{"formula": "La2YPt3Ge4", "sg": "#115", "xc": "r²SCAN", "La 5d electron count per atom (filled states)": 2.1, "DOS-weighted average of E − E_F over occupied La 5d states [eV]": -2.62, "La 4f electron count per atom (filled states)": 0.2, "DOS-weighted average of E − E_F over occupied La 4f states [eV]": -1.65, "Y 4d electron count per atom (filled states)": 2.1, "DOS-weighted average of E − E_F over occupied Y 4d states [eV]": -2.41}
{"formula": "C16H17IO3", "sg": "P-1", "xc": "r²SCAN", "r2SCAN-calculated gap in the absence of spin-orbit effects [eV]": 3.24}
{"formula": "Ag2AuSn4", "sg": "#12", "xc": "r²SCAN", "interband imaginary permittivity ε″ at 3 eV": 8.6, "interband imaginary permittivity ε″ at 5 eV": 4.2}
{"formula": "VMoAl", "sg": "#63", "xc": "r²SCAN", "V 3d electron count per atom (filled states)": 3.9, "DOS-weighted average of E − E_F over occupied V 3d states [eV]": -1.70, "Mo 4d electron count per atom (filled states)": 5.4, "DOS-weighted average of E − E_F over occupied Mo 4d states [eV]": -2.33, "Al 3p electron count per atom (filled states)": 2.3, "DOS-weighted average of E − E_F over occupied Al 3p states [eV]": -3.36}
{"formula": "SrPtZn2Ge", "sg": "#44", "xc": "r²SCAN", "V/N [Å^3/atom]": 20}
{"formula": "CsTi2(PO3F)2(PO4)F2", "sg": "#13", "xc": "r2SCAN shifted to the HSE06 gap", "direct optical absorption onset E_onset at 1 μm⁻¹ [eV]": 4.82, "theoretical absorption onset relative to the band gap [eV]": 0.16, "direct optical absorption onset E_onset at 10 μm⁻¹ [eV]": 4.94, "absorption coefficient at 589 nm from direct transitions [per μm]": 0.00, "photovoltaic efficiency limit of a 0.5 μm film from direct optical transitions [%]": 0.0}
{"formula": "Ba2RhZn", "sg": "#11", "xc": "r²SCAN", "Re ε_r at 633 nm wavelength": 1.4, "dielectric loss factor ε″ at 633 nm wavelength": 14}
{"formula": "C12H32CaO19", "sg": "C2", "xc": "r2SCAN+rVV10", "electron DOS effective mass [m₀]": 6.3, "effective density of states at the conduction band edge at 300 K [per cm³]": 4e+20, "energy separation between the two lowest conduction bands [eV]": 0.09, "effective mass of a hole (m*_h) [m₀]": 13, "effective hole mass for density of states calculations [m₀]": 15, "valence band effective density of states N_v at 300 K [per cm³]": 1.5e+21}